{"compound": "monoclinic BaCaTiF₇", "space_group": "P2₁/c", "method": "r²SCAN+U", "number of 5p electrons per barium atom in filled states": 6.0, "band center ε_5p − E_VBM of occupied Ba states [eV]": -12.38, "number of 3d electrons per titanium atom in filled states": 1.9, "band center ε_3d − E_VBM of occupied Ti states [eV]": -3.62, "number of 2p electrons per fluorine atom in filled states": 5.7, "band center ε_2p − E_VBM of occupied F states [eV]": -5.44}
{"compound": "Pd4Zn8In", "space_group": "Pmm2", "method": "DFT (r2SCAN)", "absorptive part of the interband relative permittivity at 0.5 eV": 119, "absorptive part of the interband relative permittivity at 0.75 eV": 69, "absorptive part of the interband relative permittivity at 1 eV": 34, "absorptive part of the interband relative permittivity at 1.25 eV": 25, "absorptive part of the interband relative permittivity at 1.5 eV": 20, "absorptive part of the interband relative permittivity at 2 eV": 12}
{"compound": "NbIr2Zn", "space_group": "I4/mmm", "method": "DFT (r2SCAN)", "Fermi-level DOS including spin-orbit effects [per eV per atom]": 0.33, "spin-orbit-corrected cohesive energy E_coh [eV/atom]": 5.71}
{"compound": "LaCoNiAs2", "space_group": "P4/nmm", "method": "DFT (r2SCAN)", "La 5d partial density of states at the Fermi level per eV per La atom": 0.50, "La 4f partial density of states at the Fermi level per eV per La atom": 0.096, "Co 3d partial density of states at the Fermi level per eV per Co atom": 0.96, "Ni 3d partial density of states at the Fermi level per eV per Ni atom": 0.51, "As 4s partial density of states at the Fermi level per eV per As atom": 0.035, "As 4p partial density of states at the Fermi level per eV per As atom": 0.28}
{"compound": "tetragonal MnRh₄ZnGa₂", "space_group": "P4/mmm", "method": "DFT (r2SCAN)", "mean net atomic charge of Mn from Bader analysis [e]": 0.89, "mean net atomic charge of Rh from Bader analysis [e]": -0.64, "mean net atomic charge of Zn from Bader analysis [e]": 0.50, "mean net atomic charge of Ga from Bader analysis [e]": 0.59}
{"compound": "rhombohedral ZrNb₆Cl₁₈", "space_group": "R-3", "method": "r²SCAN+rVV10", "VB1–VB2 splitting [eV]": 1.11}
{"compound": "monoclinic La₂PtAg", "space_group": "P2₁/m", "method": "DFT (r2SCAN)", "shear modulus [GPa]": 13.1, "elastic modulus [GPa]": 36.9, "Poisson's ratio (μ)": 0.41, "ρ [g/cm3]": 8.96, "K [GPa]": 65.1, "Ranganathan–Ostoja-Starzewski anisotropy index": 1.2}
{"compound": "monoclinic Pb₂In₃PaSe₆", "space_group": "C2/m", "method": "r²SCAN+rVV10", "V/N [Å³/atom]": 29.5}
{"compound": "tetragonal CoGa₄Al", "space_group": "I4/mcm", "method": "DFT (r2SCAN)", "abs. cross section per particle volume (small sphere in water, 400–700 nm) [μm²/μm³]": 7.0, "abs. cross section per particle volume (small sphere in water, 700–1350 nm) [μm²/μm³]": 2.3}
{"compound": "C36H42O2", "space_group": "P-1", "method": "r²SCAN+rVV10", "hole effective mass at 8 degrees from the direction perpendicular to the ab plane [m₀]": 8.6, "valence-band hole effective mass at an angle of 9° to a [m₀]": 42}
{"compound": "triclinic C₁₅H₁₇N₃O", "space_group": "P-1", "method": "r²SCAN+rVV10", "∂E_g/∂p [meV/GPa]": -50.3, "calculated ∂E_g/∂(ln V) [eV]": 0.65, "calculated direct-gap volume deformation potential a_V [eV]": 0.36, "K [GPa]": 12.9}
{"compound": "monoclinic Y₃Al₂Ge₄", "space_group": "C2/m", "method": "DFT (r2SCAN)", "perceptual lightness L*": 76, "CIELAB a* (+ red, − green)": -2, "b* value": 0.00, "metric chroma C*_ab": 2}